Calculated properties

Task: estimate the vdW-DF-cx result for Mg3HgS4 (P-43m).
Answer: E_form -1.27 eV/atom

Task: estimate the LDA result for HfGeO4 (Pmmm).
Answer: E_form -2.91 eV/atom

Q: What does PET-OMat-S (machine-learned potential) give for NaAlSe2 (R3m)?
A: The E_form is -0.98 eV/atom.

Task: estimate the rVV10 result for Zr3Se4TeS (Cm).
Answer: E_form -1.29 eV/atom

Q: What does TM give for ordered SnS0.4Se0.6 (R-3m) (remark: doubtful: it includes the strain energy of another functional's geometry)?
A: The E_form is -0.46 eV/atom.

Q: What does r2SCAN give for GaAlSe3 (R32)?
A: The E_form is -0.70 eV/atom.

Q: What does MACE-MPA-0 (machine-learned potential) give for Sc2Zr2O7 (Fd-3m)?
A: The E_form is -3.35 eV/atom.

Task: estimate the PBEsol result for BeZnGe2Bi4 (I-4).
Answer: E_form 0.23 eV/atom

Task: estimate the HSE06 result for Pb4SSe2Te (P2/m).
Answer: E_form -0.53 eV/atom

Q: What does HSE06 give for Sc2ZnIn (P4/mmm)?
A: The E_form is -0.47 eV/atom.

Task: estimate the LDA result for ordered Cd0.25Hg0.25Zn0.5S (I-4) (remark: doubtful: it includes the strain energy of another functional's geometry).
Answer: E_form -0.67 eV/atom

Q: What does MACE-MPA-0+D3(BJ) (machine-learned potential) give for Ag2HgSnS2TeSe (Cm)?
A: The E_form is -0.20 eV/atom.

Task: estimate the r²SCAN+D3(BJ)-ATM result for Ga2Se5 (I4/m).
Answer: E_form -0.46 eV/atom

Q: What does HSE06 give for Co2GaBiO6 (R3) (remark: not the ground state)?
A: The E_form is -1.32 eV/atom.

Q: What does SevenNet-l3i5+D3(BJ) (machine-learned potential) give for IrSF (P3m1)?
A: The E_form is -0.64 eV/atom.

Task: estimate the MACE-MPA-0 (machine-learned potential) result for In2GaAsSb2 (P3m1).
Answer: E_form -0.16 eV/atom